Hf2MoN3 (P-3m1, no. 164) by PET-MAD-S 1.6 (machine-learned potential) -> min. optical phonon freq. at Γ (imag. as negative) 96.18 1/cm